First-principles data

## amorphous hydrogenated carbon (a-C:H) containing 36 at.% hydrogen (C₉₆H₅₄ model), reaction C=C + HBr → C(Br)-CH of one molecule with one C=C bond, at one 1.34 Å bond picked for a low transition state, with the attacked C bonded to 3 C, and the double bond's other C to 1 H and 2 C at angles of 119° and 126° to the bond
r2SCAN+rVV10 results
remark: this method missed its lab check on reaction energies; the glass is a bond-switching model
Gibbs energy of reaction Δ_rG (25 °C, all partial pressures 1 bar): 0.00 eV
Gibbs energy of reaction Δ_rG (400 °C, all partial pressures 1 bar): 0.62 eV
Gibbs energy of reaction Δ_rG (900 °C, all partial pressures 1 bar): 1.43 eV

## decomposition of surface-bound CH₃NH₂ to surface-bound CH₃ and NH₂ on silicon-terminated Mo₅Si₃(110)
harmonic transition-state theory on rev-vdW-DF2 results
remark: this method missed its lab check on barriers; only an estimate, as no saddle converged
log₁₀ of the forward rate constant k_f (s⁻¹) at 200 °C: -1.3
log₁₀ of the forward rate constant k_f (s⁻¹) at 300 °C: 1.3
log₁₀ of the forward rate constant k_f (s⁻¹) at 400 °C: 3.1
log10 of the reverse rate constant in s⁻¹ at 300 °C, per site at unit coverages: -8.4
log10 of the reactive sticking probability at 300 °C: -6.5

## the aqueous equilibrium [Ir(H2O)6]³⁺ + SO4²⁻ ⇌ [Ir(SO4)(H2O)5]⁺ + H2O, ligand, in any protonation state: sulfate
ωB97M-V/C-PCM//B3LYP-D4 with no outer waters results
remark: the same calculation in ωB97M-V/SMD missed its lab check
common logarithm of the equilibrium binding constant at 25 °C: 31.6

## corundum (Al₂O₃), iridium incorporated on the aluminum sublattice (Ir(Al)), charge +2, spin 1, about C1 symmetry, nucleus: O with 3 Al at 1.91 to 2.12 Å and 1 Ir at 1.96 Å, 1.96 Å from the atom with the most spin
HSE06 hybrid DFT results
¹⁷O A_iso: -4.05 MHz
A_dip(¹⁷O) (A∥ = A_iso + 2A_dip): -6.30 MHz
¹⁷O quadrupolar coupling constant C_Q: -4.77 MHz
EFG asymmetry parameter η: 0.42
Voronoi atomic spin population ρ: 0.064 electrons
l = 0 projected spin population in the atom's PAW sphere: 0.001 electrons